Computed values

## Mn$_6$Ge$_{11}$O$_{28}$ [P$\bar{1}$]
r2SCAN+U+rVV10 results
V/N: 10.7 Å^3/atom

## orthorhombic BaF$_2$ [Pnma]
DFT-PBE results
D$_{calc}$: 5.22 g cm⁻³
energy of cohesion: 5.25 eV/atom
measured: density = 5.409 g/cm³ (orthorhombic); BaF2 (Fm-3m): cohesive energy = 366.7 kcal/mol

## KTiSe$_2$ [R$\bar{3}$m], double counting: fixed, kelvin: 600
PBEsol+DMFT at 600 K with a fixed double counting, paramagnetic results
E$_g$ (DMFT, paramagnetic): 0.0 eV
DMFT mass enhancement 1/Z: 1.7
Sommerfeld coefficient γ per formula unit from DMFT: 18.6 mJ/(mol K²)
DMFT long-time local moment along one axis in the paramagnetic state, maximum over sites: 0.6 Bohr magnetons
maximum root-mean-square z component of the instantaneous local moment in DMFT: 1.58 Bohr magnetons

## Al$_3$RhO$_6$ [R$\bar{3}$]
r2SCAN+rVV10 results
total magnetic moment per atom: 0.00 μB per atom

## YbZnSi [P63/mmc]
DFT-r2SCAN results
total magnetic moment per atom: 0.00 μB per atom

## Lu$_3$BO$_6$ [Cmc2$_1$]
DFT-PBE results
heat of formation: -3.21 eV/atom

## GdZnSbO [P4/nmm]
DFT-r2SCAN results
heat of formation: -1.84 eV/atom

## HfF$_4$ [Cmcm]
DFT-PBE results
heat of formation: -3.67 eV/atom
measured: HfF4 (monoclinic, C2/c): formation enthalpy = -461.4 kcal/mol (298 K)